According to DFT-r2SCAN, the As_2O≡Ga• defect near the interface of Al2O3 on cation-ended In0.5Ga0.5As(001) (0.5 Å into the In0.5Ga0.5As from interface 1, the upper cation-terminated (001) face of In0.5Ga0.5As against Al2O3, total charge -1, reaction: Ga-H → H in one of that atom's back bonds) (remark: one path at one site in one model; the bonds that change differ from those named; a carrier stays in the bands, so the reacting atoms have another charge; not checked against measurements) has an Ea (forward) of 1.34 eV, a reverse barrier of 0.05 eV and an energy change of the reaction (products minus reactants) of 1.29 eV.
At the HISS level, V_O near the SiO2/Si0.75Ge0.25(001) interface, Si0.75Ge0.25 strained to Si (0.9 Å into the Si0.75Ge0.25 from interface 1, total charge 0, reaction: Si-Si + H2O → Si-OH + H-Si) (remark: one path at one site in one model; the bonds that change differ from those named; the reactants have a lower arrangement; not checked against measurements) shows an Ea (forward) of 0.31 eV and an energy change of the reaction (products minus reactants) of -1.31 eV.
According to DFT-HSE06, an O vacancy near the interface of SiO2 deposited on the polar faces of GaN (3.0 Å into the amorphous SiO2 from interface 1, the Ga face, (0001), of GaN against SiO2, total charge 0, reaction: Si-Si + H2O → Si-OH + H-Si) (remark: one path at one site in one model; may include a change elsewhere in the stack; not checked against measurements) has an Ea (forward) of 1.10 eV, a reverse barrier of 1.79 eV and an energy change of the reaction (products minus reactants) of -0.69 eV.
According to DFT-HSE06, an O vacancy near the interface of HfO2/SiO2 on the (110) surface of Si (0.1 Å into the amorphous HfO2 from interface 2, the first interface of SiO2 with HfO2, total charge +1, reaction: H in the O vacancy → the vacancy + H on a nearby anion) (remark: one path at one site in one model; an end point may not be fully relaxed; not checked against measurements) has an Ea (forward) of 3.52 eV, a reverse barrier of 1.16 eV and an energy change of the reaction (products minus reactants) of 2.36 eV.
At the DFT-HSE06 level, an As dangling-bond defect (two Ga back bonds) in the near-interface region of the Al2O3/GaAs(001) stack with As-terminated GaAs (0.7 Å into the GaAs from interface 1, the upper As-terminated (001) face of GaAs against Al2O3, total charge 0, reaction: among the atoms of As• + NH3, a step that breaks As-As, Al-N and N-H and forms As-N, As-H and Al-N) (remark: one path at one site in one model; a more direct path may be much lower; the dangling bond's spin starts on another atom; more than one step, with one saddle converged; not checked against measurements) shows an Ea (forward) of 2.68 eV and a reverse barrier of 1.92 eV.
At the HISS level, an O vacancy near the interface of orthorhombic Hf0.5Zr0.5O2(100) on amorphous SiO2 (5.9 Å into the orthorhombic Hf0.5Zr0.5O2 from interface 1, total charge +2, reaction: H in the O vacancy + H on a nearby anion → the vacancy + H2) (remark: one path at one site in one model; the reactants have a lower arrangement; not checked against measurements) shows an Ea (forward) of 1.05 eV and an energy change of the reaction (products minus reactants) of 0.90 eV.
At the DFT-r2SCAN level, a dangling bond on Si back-bonded to one Ge, one O and one Si near the interface between SiO2 and Si0.5Ge0.5(001) strained to the Si lattice (0.7 Å into the Si0.5Ge0.5 from interface 2, total charge 0, reaction: Si-H + H′2 → Si-H′ + HH′) (remark: one path at one site in one model; the reactants have a lower arrangement; the same calculation in HSE06 missed its lab check) shows an Ea (forward) of 1.59 eV.
According to r²SCAN+rVV10, ordinary Si–O bond in the vicinity of the interface of amorphous La2O3 on amorphous SiO2 (2.7 Å into the amorphous SiO2 from interface 1, total charge 0, reaction: among the atoms of Si-O + HF, a step that breaks La-F, La-O, La-O, La-O, La-F, O-Si and O-H and forms La-O, La-O, La-O, La-O, La-H, O-H and Si-F) (remark: one path at one site in one model; a more direct path may be much lower; may include a change elsewhere in the stack; the top is that of the reactants' approach, before the bond breaks; not checked against measurements) has an Ea (forward) of 1.05 eV and a reverse barrier of 0.44 eV.
According to r²SCAN+rVV10, a Ge dangling bond backed by two O and one Ge near the GeO2/Ge(001) interface (model 2) (1.1 Å into the amorphous GeO2 from interface 1, total charge 0, reaction: Ge-H + H′2 → Ge-H′ + HH′) (remark: one path at one site in one model; not checked against measurements) has an Ea (forward) of 2.72 eV, a reverse barrier of 2.25 eV and an energy change of the reaction (products minus reactants) of 0.47 eV.
According to DFT-HSE06, an N dangling bond (back-bonded to two Si) near the nitrided SiO2/Si(001) interface (1.9 Å into the amorphous SiO2 from interface 2, total charge +1, reaction: N-H → bare N + H on a nearby anion) (remark: one path at one site in one model; a carrier stays in the bands, so the reacting atoms have another charge; not checked against measurements) has an Ea (forward) of 3.17 eV, a reverse barrier of 0.65 eV and an energy change of the reaction (products minus reactants) of 2.52 eV.
According to RPBE, a near-interface O vacancy in polar-face SiO2/4H-SiC interface model 3 (0.6 Å into the amorphous SiO2 from interface 2, the C face, (000-1), of 4H-SiC against SiO2, total charge 0, reaction: Si-C + H2 → Si-H + H-C) (remark: one path at one site in one model; may include a change elsewhere in the stack; not checked against measurements) has an Ea (forward) of 2.72 eV, a reverse barrier of 2.16 eV and an energy change of the reaction (products minus reactants) of 0.56 eV.
According to DFT-HSE06, an O vacancy near the interface of monoclinic HfO2(001) on amorphous SiO2 (2.2 Å into the amorphous SiO2 from interface 1, total charge 0, reaction: among the atoms of Si-Si + NH3, a step that breaks Si-Si and N-H and forms Hf-O, Hf-N, Hf-O, Si-O and Si-H) (remark: one path at one site in one model; a more direct path may be much lower; not checked against measurements) has an Ea (forward) of 0.90 eV and a reverse barrier of 3.16 eV.
According to HISS, a Si dangling bond (backed by one Ge, one O and one Si) near the interface of HfO2/SiO2 on Si0.75Ge0.25(001) strained to Si (0.6 Å into the Si0.75Ge0.25 from interface 1, the upper (001) face of Si0.75Ge0.25 against SiO2, total charge 0, reaction: Si-H + H2S → Si-SH + H2) (remark: one path at one site in one model; the molecule starts bonded to another atom; an end point may not be fully relaxed; the reactants have a lower arrangement; not checked against measurements) has an Ea (forward) of 3.72 eV.